Q: What does PBEsol on HSE06 geometries give for the Ag-Mg pair ($\mathrm{Ag_{Zn}}$–$\mathrm{Mg_{Zn}}$) in ZnO (charge 0, spin 1/2, about C1 symmetry, nucleus: Ag with 4 O at 2.08 to 2.29 Å, part of the defect and with the most spin) (remark: transition-metal guests' couplings missed their lab check; the orbital term is left out, and may be large)?
A: The isotropic ¹⁰⁷Ag hyperfine coupling a is 6.07 MHz and the axial ¹⁰⁷Ag hyperfine coupling b (A∥ = a + 2b) is -18.2 MHz.

Task: estimate the PBEsol on HSE06 geometries result for Ag at a substitutional site ($\mathrm{Ag_{Si}}$) in Si (charge +1, spin 1, about Cs symmetry, nucleus: Ag with 4 Si at 2.47 to 2.54 Å, part of the defect, 2.49 Å from the atom with the most spin) (remark: transition-metal guests' couplings missed their lab check; the ground state is unsure; the orbital term is left out, and may be large).
Answer: isotropic ¹⁰⁷Ag hyperfine coupling a 4.98 MHz and axial ¹⁰⁷Ag hyperfine coupling b (A∥ = a + 2b) 6.82 MHz